First-principles data

Compound & Symmetry & Case & Method & Remark & Mean radial displacement of the defect's first coordination shell (positive outward) [angstrom] & Maximum change in position of a host atom [angstrom] \\
\hline
In7As5Sb2 & I-4m2 & neutral In vacancy (site 4 of 4), 28-atom cell & r2SCAN meta-GGA & - & -0.170 & 0.201 \\
In3Al3N5P & Cm & neutral N vacancy (site 1 of 5), 36-atom cell & r2SCAN meta-GGA & - & 0.141 & 0.527 \\
Al2Ga2P3Sb & P3m1 & neutral antimony monovacancy, 32-atom host supercell & r2SCAN meta-GGA & - & -0.166 & 0.597 \\
Hf4ZnInC2 & P-6m2 & neutral Hf-on-Zn antisite, 32-atom cell & r2SCAN meta-GGA & - & 0.022 & 0.239 \\
CuBaAs & P63/mmc & neutral arsenic monovacancy, 24-atom host supercell & r2SCAN meta-GGA & - & 0.335 & 0.335 \\
Ga4Pt3RuY2 & P-4m2 & neutral platinum-on-gallium antisite (site 1 of 3), 30-atom host supercell & DFT (PBEsol) & - & 0.127 & 0.157 \\
Al3GaAsSb3 & Amm2 & neutral gallium monovacancy, 32-atom host supercell & r2SCAN meta-GGA & - & -0.122 & 0.285 \\
AgRhCa2N & P4/mmm & neutral rhodium monovacancy, 30-atom host supercell & r2SCAN meta-GGA & - & 0.065 & 0.069 \\
AuPd2Si4 & R-3m & neutral silicon-on-gold antisite, 28-atom host supercell & r2SCAN meta-GGA & - & -0.103 & 0.209 \\
Cu4Ba2GeSb3 & P-4m2 & neutral copper monovacancy (site 1 of 3), 30-atom host supercell & r2SCAN meta-GGA & - & 0.035 & 0.076 \\
MnCdBr4 & R-3m & neutral bromine monovacancy (next to 3 Cd), 24-atom host supercell & r2SCAN+rVV10 & - & -0.113 & 0.129 \\
Zn3Cd3Mg2S8 & Pm & neutral zinc-on-cadmium antisite (site 1 of 3), 32-atom host supercell & r2SCAN meta-GGA & - & -0.161 & 0.202 \\
Rb4AuBr3 & Cmmm & neutral Au-on-Br antisite (site 2 of 2), 32-atom cell & r2SCAN meta-GGA & - & 0.020 & 0.022 \\
Ga3Cr & P42/mnm & neutral chromium monovacancy, 32-atom host supercell & r2SCAN meta-GGA & - & -0.047 & 0.186 \\
Ir6WTa & P4/mmm & neutral tantalum-on-iridium antisite (site 1 of 2), 32-atom host supercell & r2SCAN meta-GGA & - & 0.018 & 0.063 \\
PtTi6Ge2 & P-62m & neutral titanium monovacancy (13-fold site), 27-atom host supercell & r2SCAN meta-GGA & - & -0.022 & 0.147 \\
Ga3Al4As6Sb & Imm2 & neutral Ga-on-Al antisite (site 1 of 4), 28-atom cell & r2SCAN meta-GGA & - & 0.004 & 0.004 \\
ScGa2Al3N6 & P3m1 & neutral Ga-on-Al antisite (site 1 of 3), 36-atom cell & r2SCAN meta-GGA & - & 0.051 & 0.053 \\
Cr5Ta3N4 & P4mm & neutral nitrogen monovacancy (site 1 of 4), 48-atom host supercell & r2SCAN meta-GGA & doubtful & -0.028 & 0.098 \\
K2As3 & Fmmm & neutral potassium monovacancy (10-fold site), 30-atom host supercell & r2SCAN meta-GGA & - & 0.026 & 0.131 \\
Sn2Ge3 & I41 & neutral Ge-on-Sn antisite, 30-atom cell & r2SCAN meta-GGA & - & -0.133 & 0.137 \\
HfTa3C4 & Cmmm & neutral Ta-on-Hf antisite, 32-atom cell & r2SCAN meta-GGA & - & -0.027 & 0.030 \\
PdNb6Ta & I4/mmm & neutral tantalum monovacancy, 32-atom host supercell & r2SCAN meta-GGA & - & -0.030 & 0.055 \\
FeNi3S4 & P-43m & neutral Fe vacancy, 32-atom cell & r2SCAN meta-GGA & doubtful & -0.183 & 0.183 \\